Within r2SCAN, tetragonal ScCu4ZnAl2 (P4/mmm) is found to have an electronic density of states near the Fermi level (within about 0.2 eV) of 0.360 states/eV per atom.
CuAg (Fd-3m) (on the lattice of PdAg) was studied in WC (remark: doubtful), where its electronic density of states near the Fermi level (within about 0.2 eV) equals 0.333 states/eV per atom.
tetragonal Mg4CuGa (I422) (+3% biaxial (100) strain at constant perpendicular cell length) was studied in LDA, where its electronic density of states near the Fermi level (within about 0.2 eV) equals 0.360 states/eV per atom, its strain energy Es equals 12.53 meV/atom and its ⟨σ∥⟩ (tension positive) equals 3.480 GPa.
Within PBEsol, tetragonal YCo2BSi (I4mm) (with the lattice vectors of ScCo2BSi) is found to have an electronic density of states near the Fermi level (within about 0.2 eV) of 0.375 states/eV per atom, a Drude plasma energy ħω_p averaged over directions of 5.005 eV, a ħω_p,ab of 4.162 eV, a c-axis unscreened plasma energy of 6.365 eV, an orientationally averaged ρλ figure of merit of 11.10 10⁻¹⁶ Ω m² and an in-plane ρλ product of 14.81 10⁻¹⁶ Ω m².
Within HSE06, cubic TaZr3C4 (Pm-3m) (with the lattice vectors of TaTi3C4) is found to have an electronic density of states near the Fermi level (within about 0.2 eV) of 0.163 states/eV per atom.
triclinic AgAl7 (P-1) was studied in TM, where its electronic density of states near the Fermi level (within about 0.2 eV) equals 0.351 states/eV per atom.
LiSrZnF6 (P312) was studied in MN15-L, where its electronic density of states near the Fermi level (within about 0.2 eV) equals 1.009 states/eV per atom.
rhombohedral Rh2Cu3 (R-3m) (with the lattice vectors of Au2Cu3) was studied in HSE06, where its electronic density of states near the Fermi level (within about 0.2 eV) equals 0.410 states/eV per atom, its spin polarization near the Fermi level equals -46.82 % and its highest spin moment of any atom equals 1.248 μ_B.